Task: estimate the harmonic transition-state theory on rev-vdW-DF2 result for the reaction Mo(N(CH3)2)4* + H* → Mo(N(CH3)2)3* + HN(CH3)2* on Si-terminated hexagonal MoSi2(10-11) (remark: this method missed its lab check on barriers; only an estimate, as no saddle converged; further bonds break past the saddle).
Answer: common logarithm of the rate constant of the forward reaction in s⁻¹ per site, at 200 °C and unit coverages 5.1, common logarithm of the rate constant of the forward reaction in s⁻¹ per site, at 300 °C and unit coverages 6.9, common logarithm of the rate constant of the forward reaction in s⁻¹ per site, at 400 °C and unit coverages 8.2 and base-10 logarithm of the per-site reverse rate constant in s⁻¹ at 300 °C and unit coverages -4.5